- amorphous Sb–Se–S (5 at.% Sb, 50 at.% Se and 45 at.% S): r²SCAN+rVV10 (remark: a learned potential made the glass) mass density ρm 3.381 g cm⁻³, E-modulus 10.6 GPa, average coordination number 2.06, average bond distance 2.270 Å, energy of formation ΔEf 0.0817 eV per atom